Formula; Space group; Case; Functional; Vacuum work function [eV]
LaCu₂Ge₂(100) slab; No. 139; 4.2 Å film; GGA-PBE; 3.74